compound	space group	case	theory	N(E) within ~0.2 eV of EF [states/eV per atom]
RuCuAl4	#123	-	PBEsol	0.482
Si4C3Ge	Cm	(010) surface, 4.8 Å film	revPBE	0.329
TiVGe2Si2	#22	(110) face, film 8.2 angstroms in thickness	r2SCAN	0.689
Ag	Fm-3m	(110) surface, 4.4 Å film	PBE	0.314